| formula | system | theory | remark | segregation energy at the most favorable site relative to the corresponding bulk NiAl site, negative if segregating [eV] |
|---|---|---|---|---|
| C_i at the Σ5 (310)[001] STGB in NiAl (CsCl type) | number of solute atoms per unit GB area = 1.29 nm⁻² | PBEsol | not checked against measurements | -1.96 |